DFT results

trigonal AlBN$_{2}$ (P3m1, No. 156), (11$\bar{2}$0) surface, 5.7 Å thick layer | PBE0@PBE | calculated energy band gap 4.26 eV
orthorhombic MoSeTe (Pnma, No. 62), freestanding sheet, 2L | DFT-LDA | electron affinity 4.16 eV